SrAl4 [I4/mmm], +1.5% biaxial strain in the (110) plane by PW91 → N(E) within ~0.2 eV of E_F 0.267 states/eV per atom, elastic strain energy 3.631 meV per atom, mean in-plane stress σ_∥ (positive = tensile) 1.679 GPa
orthorhombic Hf₃ZrN₄ [Cmmm, #65], +1.5% strain along the [001] axis, no transverse cell relaxation by GGA-PBE → N(E) within ~0.2 eV of E_F 0.328 states/eV per atom, elastic strain energy 3.706 meV per atom, applied uniaxial stress (σ > 0 for tension) 6.604 GPa
Ni2AgSn [Fm-3m], +3.6% biaxial strain in the (110) plane by GGA-PBEsol → N(E) within ~0.2 eV of E_F 0.579 states/eV per atom, ⟨v_F⟩ 6.005 10⁵ m/s, elastic strain energy 24.03 meV per atom, mean in-plane stress σ_∥ (positive = tensile) 7.039 GPa
cubic PdCd₃ [Pm3̄m, #221], uniaxially strained by +1.5% along [001] by GGA-PBEsol → N(E) within ~0.2 eV of E_F 0.306 states/eV per atom, ⟨v_F⟩ 11.88 10⁵ m/s, elastic strain energy 0.370 meV per atom, applied uniaxial stress (σ > 0 for tension) 0.413 GPa
Au3PdSn4 [P-3m1] by rSCAN → N(E) within ~0.2 eV of E_F 0.304 states/eV per atom
trigonal W₂Mo [P3̄m1, #164], under biaxial strain of +3% in the (0001) plane by GGA-PBE → N(E) within ~0.2 eV of E_F 0.511 states/eV per atom, ⟨v_F⟩ 7.248 10⁵ m/s, elastic strain energy 44.08 meV per atom, mean in-plane stress σ_∥ (positive = tensile) 14.12 GPa
trigonal NbTaS₂Se₂ [P3m1, #156], under biaxial strain of +3% in the (0001) plane by GGA-PBE → N(E) within ~0.2 eV of E_F 0.863 states/eV per atom
TiWAl6 [Cmmm] by GGA-PBEsol → N(E) within ~0.2 eV of E_F 0.248 states/eV per atom
orthorhombic FeCuO₄ [Amm2, #38] by r2SCAN+rVV10 → N(E) within ~0.2 eV of E_F 0.515 states/eV per atom, spin polarization near E_F 1.17 %, largest atomic spin magnetic moment 1.822 μB
CdSiAsCl [P3m1], at 2 GPa by rev-vdW-DF2 (remark: doubtful) → N(E) within ~0.2 eV of E_F 0.264 states/eV per atom
monoclinic Ir₃Te₅Se [Cm, #8] by GGA-PBE → N(E) within ~0.2 eV of E_F 0.199 states/eV per atom
tetragonal BaFe2As2 [I4/mmm], +2.4% biaxial strain in the (001) plane by r²SCAN → N(E) within ~0.2 eV of E_F 0.547 states/eV per atom
MnFe2 [Fmmm], -0.8% biaxial strain in the (010) plane by GGA-PBE → N(E) within ~0.2 eV of E_F 1.135 states/eV per atom, ⟨v_F⟩ 3.080 10⁵ m/s, spin polarization near E_F 47.22 %, largest atomic spin magnetic moment 2.128 μB, elastic strain energy 1.800 meV per atom, mean in-plane stress σ_∥ (positive = tensile) -3.300 GPa
tetragonal cobalt distannide [I4/mcm, #140], under biaxial strain of +3% in the (001) plane by GGA-PBE → N(E) within ~0.2 eV of E_F 0.607 states/eV per atom, elastic strain energy 20.64 meV per atom, mean in-plane stress σ_∥ (positive = tensile) 5.567 GPa
CdTiO2S [P4/mmm] by RPBE → N(E) within ~0.2 eV of E_F 0.138 states/eV per atom, isotropic shear modulus μ (Hill approximation) 59.23 GPa, Young's modulus E in the Hill approximation 150.3 GPa, single-crystal elastic constant C11 337.5 GPa, single-crystal elastic constant C12 109.7 GPa, single-crystal elastic constant C13 33.88 GPa
monoclinic Nb₄AsP₃ [C2, #5], shear strain of +4.5% between the [001] and [010] directions by MS2 (remark: doubtful) → N(E) within ~0.2 eV of E_F 0.096 states/eV per atom
LaScPb [I4/mmm] by GGA-PBE → N(E) within ~0.2 eV of E_F 1.504 states/eV per atom
trigonal copper gallium oxide [P3m1, #156] by r2SCAN+D4 (remark: doubtful: the average over energy may be far from the value at the Fermi level itself, and can even change the other way) → N(E) within ~0.2 eV of E_F 0.333 states/eV per atom
orthorhombic Ti₅CN₄ [Immm, #71], uniaxially strained by -1.6% along [001] by LDA → N(E) within ~0.2 eV of E_F 0.377 states/eV per atom
MnP-type platinum silicide by rSCAN → N(E) within ~0.2 eV of E_F 0.231 states/eV per atom
CdCuS2 [R3m] by revPBE → N(E) within ~0.2 eV of E_F 0.602 states/eV per atom, ⟨v_F⟩ 3.593 10⁵ m/s
rhombohedral TaMnMoP₃ [R3, #146], lattice parameters set to TaWMoP₃ values by AM05 → N(E) within ~0.2 eV of E_F 0.743 states/eV per atom, spin polarization near E_F 19.47 %, largest atomic spin magnetic moment 1.945 μB
tetragonal CoCu₂Al₃ [P4/mmm, #123] by GGA-PBEsol → N(E) within ~0.2 eV of E_F 0.344 states/eV per atom, spin polarization near E_F -16.73 %, largest atomic spin magnetic moment 0.442 μB
TiMoTe4 [P-6m2], on the lattice of WMoTe4 by PW91 → N(E) within ~0.2 eV of E_F 0.383 states/eV per atom
orthorhombic Ni₂GaBi [Pmn2₁, #31], +1.5% strain along the [001] axis, no transverse cell relaxation by GGA-PBE → N(E) within ~0.2 eV of E_F 0.623 states/eV per atom, elastic strain energy 1.474 meV per atom, applied uniaxial stress (σ > 0 for tension) 1.954 GPa
hexagonal MoFeSn [P6₃/mmc, #194], under biaxial strain of -2% in the (0001) plane by SCAN → N(E) within ~0.2 eV of E_F 0.488 states/eV per atom, largest atomic spin magnetic moment 2.585 μB
B2 AlIr [Pm3̄m, #221] by GGA-PBE (remark: doubtful) → N(E) within ~0.2 eV of E_F 0.284 states/eV per atom
trigonal Ge₂SbGaTe₅ [P3m1, #156], under biaxial strain of -4.5% in the (0001) plane by r²SCAN (remark: doubtful) → N(E) within ~0.2 eV of E_F 0.351 states/eV per atom
orthorhombic Pd₃Sn [Pmmn, #59] by GGA-PBEsol → N(E) within ~0.2 eV of E_F 0.370 states/eV per atom
orthorhombic Ba₂GaPO₆ [Pmm2, #25], lattice parameters set to Ba₂GaVO₆ values by GGA-PBE (remark: doubtful) → N(E) within ~0.2 eV of E_F 0.044 states/eV per atom
orthorhombic Hf₂NS [Pmm2, #25] by GGA-PBE → N(E) within ~0.2 eV of E_F 0.488 states/eV per atom, ⟨v_F⟩ 3.590 10⁵ m/s
monoclinic Ni₂Cu₃ [C2/m, #12], (100) biaxial strain, ε_∥ = +1.5%, ε_⊥ = 0 by LDA (VWN) (remark: doubtful) → N(E) within ~0.2 eV of E_F 0.745 states/eV per atom